Calculations on ZrTiO4 (I-4m2) (+4.5% biaxial strain in the (001) plane) with WC yield a volume of 13 Å³/atom.

Calculations on lanthanum lutetium tantalum oxide (LaLuTa2O8) (C2, No. 5) with MACE-MPA-0+D3(BJ) (machine-learned potential) (remark: without LO-TO splitting) yield a highest zone-center phonon frequency of 794 cm-1.

Calculations on the Ag-Cu-Au compound Ag3CuAu8 (C222, No. 21) with RPBE (remark: doubtful) yield a density of states within about 0.4 eV of the Fermi level of 0.289 states/eV per atom.

Calculations on ordered PbZr0.5Ti0.5O3 (P4/mbm, No. 127) with mBJ yield a calculated band gap of 2.0 eV.